First-principles data

hybrid DFT (HSE06) predicts that ZnBeS2 (Pmn2_1) (remark: or more) has a hole mass in HSE06, in the heaviest direction of 50 mₑ.

hybrid DFT (HSE06) gives Mg5Zn2AlSbTe7 (Pmm2) (carriers: holes) (remark: or more) a hole mass in HSE06, in the heaviest direction of 50 mₑ.

hybrid DFT (HSE06) gives BaMgSbCl (R-3m) (remark: or more) a hole mass in HSE06, in the heaviest direction of 50 mₑ.